At the r2SCAN level, Al4La17Ge9N33 (F-43m) shows an electron effective mass for density of states calculations of 1.6 mₑ, a 300 K effective density of conduction-band states N_C of 5.2e+19 cm^-3, an energy difference between the first and second conduction bands of 0.00 eV, an effective mass of a hole (m*_h) of 1.7 mₑ, a m*_DOS,h of 1.7 mₑ and a N_v at room temperature of 5.5e+19 cm^-3.

According to r2SCAN+U, VAlLi2O4 (P-1) has an electron effective mass for density of states calculations of 8.6 mₑ, a 300 K effective density of conduction-band states N_C of 6.3e+20 cm^-3, a gap to the next-higher conduction band in the same spin channel of 0.10 eV, an effective mass of a hole (m*_h) of 13 mₑ, a m*_DOS,h of 15 mₑ and a N_v at room temperature of 1.4e+21 cm^-3.